DFT results

[r2SCAN meta-GGA] In2Au3PdCa2 (P3m1, trigonal), at 2 GPa: average volume per atom = 21.3 Å3/atom
[DFT (PBEsol)] NiPd2Ti5Si8 (Pm, monoclinic), -1% biaxial strain in the (001) plane: average volume per atom = 14.0 Å3/atom
[DFT (PBEsol)] ZnCr (P4/nmm, tetragonal), spins up-down-up-down: average volume per atom = 12.5 Å3/atom
[SevenNet-l3i5 (machine-learned potential)] LiYbAg2Sb2 (P-3m1), -3% biaxial strain in the (0001) plane: average volume per atom = 22.3 Å3/atom